We ran rev-vdW-DF2 on BN (P-6m2) (-2.4% biaxial strain in the (0001) plane, other dimensions held) and found that its frequency of the lowest Γ-point optical mode (negative values denote imaginary frequencies) is 48.91 1/cm.